{"formula": "AlGa3PAs3", "sg": "Pmm2", "case": "+0.5% (001) biaxial strain", "xc": "revM06", "calculated lowest direct band-gap energy E_dir [eV]": 3.249}
{"formula": "Zn3Cd2BeTe6", "sg": "P3m1", "xc": "r2SCAN", "calculated lowest direct band-gap energy E_dir [eV]": 1.401}
{"formula": "Mg2SSe", "sg": "I-42d", "xc": "PBEsol", "calculated lowest direct band-gap energy E_dir [eV]": 2.829}
{"formula": "AlGaScN3", "sg": "I4mm", "case": "at a pressure of 2.5 GPa", "xc": "HSE06", "calculated lowest direct band-gap energy E_dir [eV]": 1.974}
{"formula": "Al2AgTe3I", "sg": "Cm", "xc": "HSE06", "calculated lowest direct band-gap energy E_dir [eV]": 2.086}
{"formula": "Cd4BeSe3Te2", "sg": "Imm2", "case": "constrained to the BeZn4Se3Te2 lattice", "xc": "HSE06", "calculated lowest direct band-gap energy E_dir [eV]": 1.909}
{"formula": "InO (indium monoxide)", "sg": "I4/mmm", "case": "at a pressure of 4 GPa", "xc": "GLLB-SC", "calculated lowest direct band-gap energy E_dir [eV]": 1.913}
{"formula": "Zn4MgSe3Te2", "sg": "R3m", "xc": "HSE06", "calculated lowest direct band-gap energy E_dir [eV]": 1.577}
{"formula": "Ba2RhVO6", "sg": "Fm-3m", "case": "on the lattice of Ba2RhTaO6", "xc": "HSE06", "calculated lowest direct band-gap energy E_dir [eV]": 1.547}
{"formula": "Rb2BiIO6", "sg": "Fm-3m", "xc": "GW (G₀W₀@HSE06)", "calculated lowest direct band-gap energy E_dir [eV]": 3.689}
{"formula": "SrO3", "sg": "Aea2", "case": "strained +1.5% in shear between [100] and [010]", "xc": "BLYP", "calculated lowest direct band-gap energy E_dir [eV]": 2.394}
{"formula": "AgBO2 (silver metaborate)", "sg": "C2/m", "xc": "evGW@r2SCAN", "calculated lowest direct band-gap energy E_dir [eV]": 4.334}